## Al3As2P in I-4m2, tetragonal
GGA-PBE results
remark: doubtful
m_e*: 0.33 m₀

## C2SiSn in P63mc, hexagonal
PBEsol+D3(BJ) results
m_e*: 0.31 m₀

## Li2NbO6Ta in R3, rhombohedral, 2 + 2 superlattice
GGA-PBE results
remark: doubtful
m_e*: 1.26 m₀

## Pb2HfTiN4 in Pmc21, 2 + 2 superlattice
GGA-PBE results
m_e*: 0.47 m₀

## AlGaIn2SSe3 in P3m1, trigonal, 1 + 1 superlattice
PBE+D3(BJ) results
m_e*: 0.14 m₀

## Al2As2GaInP2 in P3m1, trigonal, 3 + 3 superlattice
DFT-LDA results
m_e*: 0.10 m₀

## wurtzite SeZn in P63mc, hexagonal
GGA-PBEsol results
m_e*: 0.10 m₀
lab value: SeZn (phase not stated): electron mass 0.16 m_e (4.2 K, photoluminescence)

## Hf2O8TiZr in P-4m2, tetragonal, 2 + 2 superlattice
GGA-PBEsol results
m_e*: 1.14 m₀

## Zr2GeSiO8 in I-4
rSCAN results
remark: doubtful
m_e*: 2.17 m₀

## BiSbSe3 in Cc, monoclinic
RPBE results
m_e*: 0.24 m₀

## HfGeSi2O8 in Imm2, 1 + 1 superlattice
GGA-PBE results
m_e*: 0.38 m₀

## GaIn3S2Te2 in P3m1, trigonal
r2SCAN+D3(BJ) results
m_e*: 0.15 m₀

## BaMoO6SrZn in F-43m, cubic, 1 + 1 superlattice
revPBE results
m_e*: 1.55 m₀

## MoS2SeTeW in P3m1, trigonal, 1 + 1 superlattice
PBE+D3(BJ) results
remark: doubtful
m_e*: 0.54 m₀

## AgTaO3 in R-3c
GGA-PBEsol results
m_e*: 0.46 m₀

## Al2InN3 in Imm2, orthorhombic
GGA-PBE results
m_e*: 0.22 m₀

## S3SeSn2 in C2, monoclinic
GGA-PBEsol results
m_e*: 0.26 m₀

## GaN3Sc2 in Immm, orthorhombic
WC results
m_e*: 0.37 m₀

## O6Sr2TiZr in P4/mmm, tetragonal, 2 + 2 superlattice
PW91 results
m_e*: 0.67 m₀

## 2H-WSe2 in P63/mmc
PBE+D3(BJ) results
m_e*: 0.45 m₀

## MoS2Se2W in P-6m2, hexagonal, 2 + 2 superlattice
PBE+D3(BJ) results
m_e*: 0.64 m₀

## BaO6SrTi2 in P4/mmm, tetragonal, 1 + 1 superlattice
r²SCAN results
m_e*: 0.62 m₀

## Ge2SSe2Sn2Te in Pm, monoclinic, 2 + 2 superlattice
rev-vdW-DF2 results
remark: doubtful: the gap is so narrow that the bands may be inverted
m_e*: 0.22 m₀

## GeSeSnTe in Pmc21, orthorhombic
GGA-PBEsol results
remark: doubtful
m_e*: 0.16 m₀